Calculated properties

[r2SCAN+U] EuCo2(AsO4)2 (No. 148): second-order elastic constant C15 = 5.0 GPa
[DFT-HSE06] SrRuO4Cl (No. 2): calculated minimum direct band gap = 1.64 eV
[r2SCAN+rVV10 shifted to the HSE06 gap] CsSb2S4 (No. 2): calculated absorption onset relative to the band gap = 0.51 eV, photon energy at which the direct absorption coefficient reaches 10 μm⁻¹ = 2.74 eV, direct-transition absorption coefficient α(589 nm) = 0.00 per μm, ideal solar cell efficiency η (thickness L = 0.5 μm, direct absorption) = 11.0 %
[DFT-r2SCAN] Na2SrNp2O7 (No. 139): effective mass of electrons = 7.90 m_e
[DFT-r2SCAN] MgAuGa (P-62m): real part ε1 of the complex permittivity for 633 nm light = -13, imaginary relative permittivity (2nk) at 633 nm = 19
[DFT-r2SCAN] LaRh2B2C (No. 139): number of electrons in occupied 5d states per La atom = 1.8, La 5d-band center vs. EF (occupied states) = -3.14 eV, number of electrons in occupied 4f states per La atom = 0.2, La 4f-band center vs. EF (occupied states) = -1.87 eV, number of electrons in occupied 4d states per Rh atom = 8.2, Rh 4d-band center vs. EF (occupied states) = -2.46 eV
[r2SCAN+rVV10] CuPCl (No. 166): valence-band separation Ev1 − Ev2 = 0.00 eV
[DFT-r2SCAN] V4GaC2S (P-6m2): formation enthalpy = -0.71 eV atom⁻¹
[DFT-r2SCAN] Co2NiIrAl4 (No. 166): shear elastic modulus = 111 GPa, elastic modulus = 276 GPa, lateral contraction ratio ν = 0.25, mass density = 8.08 g/cm3, bulk modulus of elasticity = 183 GPa, elastic anisotropy index Aᵁ = 0.47
[DFT-r2SCAN] ZrVGe (No. 129) (remark: metallic, and in good metals electrons carry most of the heat): Pugh's ratio B/G = 1.68, speed of longitudinal sound waves = 5.94 km s⁻¹, transverse wave speed cT = 3.43 km s⁻¹, average sound velocity = 3.80 km s⁻¹, T_Debye = 440 K, minimal lattice thermal conductivity (k_min) = 1.1 W/(m·K)
[DFT-r2SCAN] Sc3RuC4 (C2/m): ⟨q_Bader⟩(Sc) = 1.68 e, ⟨q_Bader⟩(Ru) = -0.15 e, ⟨q_Bader⟩(C) = -1.22 e
[DFT-r2SCAN] Ir2In2Ga (Immm): optical absorption per unit volume of a small spherical particle in water between 400 and 700 nm = 21 μm²/μm³, optical absorption per unit volume of a small spherical particle in water between 700 and 1350 nm = 7.7 μm²/μm³
[r2SCAN with spin–orbit coupling] Mn7GaN2 (No. 123): magnetocrystalline anisotropy coefficient = -0.37 MJ/m³, magnetocrystalline energy = -0.041 meV per magnetic atom, spin-only magnetisation = 0.93 T; vs experimental value: Mn3.5Ga0.5N (alloy, perovskite, Pm-3m): saturation moment per atom = 0.143 μB (0 K)
[DFT-r2SCAN] PtAg2Au4 (No. 12): mean interband ε″ (800–2500 nm) = 33
[DFT-r2SCAN] Ce2CuScS5 (No. 36): minimum Cu–S interatomic distance = 2.26 Å, minimum Sc–S interatomic distance = 2.48 Å, minimum Ce–S interatomic distance = 2.85 Å
[DFT-r2SCAN] Ti6WGa5 (No. 12): Fermi-level DOS including spin-orbit effects = 0.74 per eV per atom